Simulation summary

Cs$_{2}$SiS$_{3}$ (C2/m) by r2SCAN+rVV10 → average QTAIM atomic volume of Cs 38.7 Å^3, average QTAIM atomic volume of Si 6.0 Å^3, average QTAIM atomic volume of S 36.8 Å^3
BaGa$_{2}$Sn$_{4}$ (Cmmm) by DFT (r2SCAN) → average QTAIM atomic volume of Ba 29.3 Å^3, average QTAIM atomic volume of Ga 23.6 Å^3, average QTAIM atomic volume of Sn 29.4 Å^3
Sc$_{6}$RhIn$_{5}$ (Cmmm) by DFT (r2SCAN) → average QTAIM atomic volume of Sc 12.7 Å^3, average QTAIM atomic volume of Rh 29.7 Å^3, average QTAIM atomic volume of In 30.0 Å^3
C$_{12}$H$_{20}$N$_{4}$O$_{12}$P$_{4}$ (P-1) by r2SCAN+rVV10 → average QTAIM atomic volume of C 9.6 Å^3, average QTAIM atomic volume of H 4.3 Å^3, average QTAIM atomic volume of P 3.0 Å^3, average QTAIM atomic volume of O 17.4 Å^3, average QTAIM atomic volume of N 13.6 Å^3
CH5S (Cc) by r2SCAN+rVV10 → average QTAIM atomic volume of C 12.4 Å^3, average QTAIM atomic volume of H 7.5 Å^3, average QTAIM atomic volume of S 26.7 Å^3
ScNi2Sn (P63/mmc) by DFT (r2SCAN) → average QTAIM atomic volume of Sc 10.8 Å^3, average QTAIM atomic volume of Ni 15.8 Å^3, average QTAIM atomic volume of Sn 20.6 Å^3
Gd$_{3}$Bi$_{5}$O$_{12}$ (I-43m) by DFT (r2SCAN) → average QTAIM atomic volume of Gd 14.5 Å^3, average QTAIM atomic volume of Bi 24.5 Å^3, average QTAIM atomic volume of O 14.5 Å^3
SrNi$_{5}$B$_{2}$ (Immm) by DFT (r2SCAN) → average QTAIM atomic volume of Sr 15.7 Å^3, average QTAIM atomic volume of Ni 12.1 Å^3, average QTAIM atomic volume of B 8.9 Å^3
Ca$_{12}$As$_{5}$N$_{2}$ (C2/m) by r2SCAN+rVV10 → average QTAIM atomic volume of Ca 17.6 Å^3, average QTAIM atomic volume of As 51.4 Å^3, average QTAIM atomic volume of N 23.2 Å^3
AuSe (C2/c) by DFT (r2SCAN) → average QTAIM atomic volume of Au 23.3 Å^3, average QTAIM atomic volume of Se 22.4 Å^3
NiSbS (Pmn2$_{1}$) by DFT (r2SCAN) → average QTAIM atomic volume of Ni 12.0 Å^3, average QTAIM atomic volume of Sb 21.9 Å^3, average QTAIM atomic volume of S 20.4 Å^3
RbPuSnSe$_{3}$ (P2$_{1}$/m) by r2SCAN+rVV10 → average QTAIM atomic volume of Rb 29.6 Å^3, average QTAIM atomic volume of Pu 21.6 Å^3, average QTAIM atomic volume of Sn 25.8 Å^3, average QTAIM atomic volume of Se 39.0 Å^3
Ag2Ni2SbO6 (C2/m) by r2SCAN+U → average QTAIM atomic volume of Ag 22.6 Å^3, average QTAIM atomic volume of Ni 8.4 Å^3, average QTAIM atomic volume of Sb 9.1 Å^3, average QTAIM atomic volume of O 12.7 Å^3
RaAs$_{3}$ (C2/m) by r2SCAN+rVV10 → average QTAIM atomic volume of Ra 31.2 Å^3, average QTAIM atomic volume of As 28.3 Å^3
MgPd$_{2}$Cu (Fm-3m) by DFT (r2SCAN) → average QTAIM atomic volume of Mg 5.2 Å^3, average QTAIM atomic volume of Pd 19.6 Å^3, average QTAIM atomic volume of Cu 12.4 Å^3
HfRh6Ge4 (P-6m2) by DFT (r2SCAN) → average QTAIM atomic volume of Hf 14.7 Å^3, average QTAIM atomic volume of Rh 16.5 Å^3, average QTAIM atomic volume of Ge 12.9 Å^3
C$_{4}$H$_{4}$BaO$_{6}$ (P2$_{1}$2$_{1}$2$_{1}$) by r2SCAN+rVV10 → average QTAIM atomic volume of Ba 23.5 Å^3, average QTAIM atomic volume of H 3.5 Å^3, average QTAIM atomic volume of C 5.3 Å^3, average QTAIM atomic volume of O 15.3 Å^3
UHfSe4 (C2/m) by r2SCAN+rVV10 → average QTAIM atomic volume of U 20.4 Å^3, average QTAIM atomic volume of Hf 13.5 Å^3, average QTAIM atomic volume of Se 33.3 Å^3
DyRhBi (P-62m) by DFT (r2SCAN) → average QTAIM atomic volume of Dy 16.9 Å^3, average QTAIM atomic volume of Rh 23.1 Å^3, average QTAIM atomic volume of Bi 26.2 Å^3
Yb2OsB6 (Pbam) by DFT (r2SCAN) → average QTAIM atomic volume of Yb 12.4 Å^3, average QTAIM atomic volume of Os 15.7 Å^3, average QTAIM atomic volume of B 8.8 Å^3
La$_{2}$MgAl$_{2}$ (P4/mbm) by DFT (r2SCAN) → average QTAIM atomic volume of La 27.5 Å^3, average QTAIM atomic volume of Mg 15.4 Å^3, average QTAIM atomic volume of Al 35.7 Å^3
Y$_{7}$Ir$_{2}$S$_{2}$ (Imm2) by DFT (r2SCAN) → average QTAIM atomic volume of Y 18.6 Å^3, average QTAIM atomic volume of Ir 38.6 Å^3, average QTAIM atomic volume of S 28.8 Å^3
Y$_{6}$ZnSi$_{2}$ (Immm) by DFT (r2SCAN) → average QTAIM atomic volume of Y 22.2 Å^3, average QTAIM atomic volume of Zn 38.6 Å^3, average QTAIM atomic volume of Si 30.8 Å^3
C12H10CuN4O4 (P21/c) by r2SCAN+rVV10 → average QTAIM atomic volume of Cu 11.7 Å^3, average QTAIM atomic volume of C 10.8 Å^3, average QTAIM atomic volume of O 14.2 Å^3, average QTAIM atomic volume of N 9.9 Å^3, average QTAIM atomic volume of H 6.0 Å^3